DFT results

At the PET-OMAD-S (machine-learned potential) level, K$_4$PBr [R$\bar{3}$m] (fixed K$_4$PCl cell) shows a C$_{44}$ of 7.10 GPa. At the MACE-MPA-0 (machine-learned potential) level, MnCoFe$_6$ [Pmm2] (remark: without LO-TO splitting) shows a highest Γ-point phonon frequency of 171 cm^-1.